r2SCAN meta-GGA predicts that the fcc Cu Σ13 (431)[-111] symmetric tilt GB with N at the boundary (interstitial site, solute coverage 3.07 atoms/nm²) (remark: the solute changed the boundary's structure) has a minimum N–Cu separation of 2.00 Å, a q_Bader(N solute) of -1.23 e and a GB expansion along the plane normal, referenced to the clean GB of 0.07 Å.